Computed values

Formula & Symmetry & Case & Method & Remark & Result \\
\hline
cubic Hf4Zr4MoW3Ir4 & P-43m, cubic & - & r2SCAN-L & - & formation energy from the elements -0.46 eV per atom \\
hexagonal TiCo3 & P6_3/mmc, hexagonal & - & PBEsol+DMFT & - & max. long-lived d moment (PM state) 0.367 Bohr magnetons; largest instantaneous d-electron local moment 1.619 Bohr magnetons; m*/m_band 1.620 \\
NbWS2Se2 & Cm & neutral Cu interstitial, 24-atom cell, from the pure elements & vdW-DF3-opt1 & doubtful: it includes the strain energy of another functional's geometry & defect formation energy -0.30 eV \\
rhombohedral Cd6HgS5Se2 & R3m, rhombohedral & neutral v_Cd center (site 6 of 6), calculated in a cell of 42 atoms & r2SCAN & - & theoretical largest eigenvalue gap in the neighborhood of the Fermi level 0.891 eV; theoretical HOMO-LUMO gap 0.000 eV \\
rhombohedral Sc4RhZnGa2 & R-3m, rhombohedral & neutral Ga_Zn center, calculated in a cell of 32 atoms & PBEsol & - & electronic DOS in a window of about ±0.4 eV centered on the Fermi energy 0.555 states/eV per atom \\
hexagonal Pt2Sn3 & P6_3/mmc, hexagonal & Sc_Sn center (10-fold site), 4.17% Sc doping & r2SCAN+D3(BJ)+SOC & - & electronic DOS in a window of about ±0.4 eV centered on the Fermi energy 0.303 states/eV per atom \\
orthorhombic Fe6In2Sn3Pb & Imm2, orthorhombic & - & PBEsol & not the ground state & formation energy from the elements 0.05 eV per atom \\
SnSiGe2 & Imm2 & (110) surface, 11.8 Å film, hydrogen-capped & LDA & doubtful: it includes the strain energy of another functional's geometry & excess energy per unit surface area vs. the bulk and free H2 molecules 0.263 J/m2 \\
hexagonal VAu3 & P6_3/mmc, hexagonal & (0001)-oriented surface, 9.2 Å slab & PBEsol & not the ground state & surface energy per unit area 1.30 J/m2 \\
IrB2 & Pmmn & (001) surface, 8.0 Å film & HSE06 & - & theoretical band-gap energy 0.00 eV \\
β-SeO2 & - & Fe_Se center (site 1 of 2), 6.25% Fe doping & r2SCAN+rVV10 & - & theoretical largest eigenvalue gap in the neighborhood of the Fermi level 1.497 eV; theoretical HOMO-LUMO gap 1.497 eV \\
tetragonal Cd3HgTe4 & I-42m, tetragonal & Bi_Te center, 1-in-16 replacement & PBEsol & - & energy of substitution 1.56 eV \\
monoclinic Ba2Ir3RhGa10 & Cm, monoclinic & - & PBEsol & - & atomic volume 19.3 Å³ per atom \\
cubic MoAl12 & Im-3, cubic & Co_Al center, 8.33% Co doping & HSE06 & - & electronic DOS in a window of about ±0.4 eV centered on the Fermi energy 0.325 states/eV per atom \\
hexagonal CaNi3Si2 & P6/mmm, hexagonal & Zr_Ca center, 1-in-6 replacement & r2SCAN & - & electronic DOS in a window of about ±0.4 eV centered on the Fermi energy 0.550 states/eV per atom \\
cubic LaMnAl3 & Pm-3m, cubic & neutral N_i center, 40-atom supercell, referenced to the pure elements & r2SCAN+SOC & - & defect formation energy -0.80 eV \\